Computed values

| Compound | Symmetry | Method | Atomic volume [A^3/atom] |
|---|---|---|---|
| AlGa3S2Te4 | P1, triclinic | DFT-r2SCAN | 29.4 |